crystal & system & functional & remark & segregation energy at the most stable site, relative to a substitutional site in bulk RhAl (negative = favorable segregation) [eV] \\
\hline
Si substituting for Rh at the Σ5 (310)[001] symmetric tilt grain boundary in RhAl with the CsCl structure & 1 solute atom per 0.84 nm² & RPBE & not checked against measurements; the solute relaxes over 1 Å off that site & -2.28 \\